Formula & Space group & System & measured & Functional & Result \\
\hline
Cs$_2$YAgBr$_6$ & Fm$\bar{3}$m & - & - & HSE06+BSE & electron–hole binding energy of the lowest direct excitonic state 1.093 eV; n$_{BSE}$(589 nm) 2.003 \\
NaH$_2$N & P$\bar{4}$2$_1$m & biaxial ε$_∥$ = -1.5%, (001) plane & - & HSE06+BSE & electron–hole binding energy of the lowest direct excitonic state 0.873 eV; lowest bright exciton energy 3.223 eV; n$_{BSE}$(589 nm) 1.846 \\
calcium sulfate & Cmcm & - & refractive index = 1.59 (anhydrite) & HSE06+BSE & electron–hole binding energy of the lowest direct excitonic state 1.133 eV; lowest bright exciton energy 6.443 eV; n$_{BSE}$(589 nm) 1.655 \\
NaGeCl$_3$ & R3c & biaxial ε$_∥$ = +2.25%, (0001) plane & - & HSE06+BSE & electron–hole binding energy of the lowest direct excitonic state 1.272 eV; lowest bright exciton energy 3.751 eV; n$_{BSE}$(589 nm) 1.911 \\